DFT results

| compound | system | functional | remark | segregation energy from the same defect in bulk WSi2 (negative if bound) [eV] |
|---|---|---|---|---|
| diffusion of the interstitial O along the (114)[1-10] symmetric tilt grain boundary in C11b WSi2 | - | RPBE | not checked against measurements | -2.48 |
| diffusion of the Si self-interstitial along the coincidence interface of tetragonal WSi2(110) with N-terminated TiN(111) | coincidence-site match of 4:9 surface cells, θ = 0.2°, TiN strain 1.2%, 0.4% | RPBE | the same calculation in r2SCAN missed its lab check; an idealized interface | -5.56 |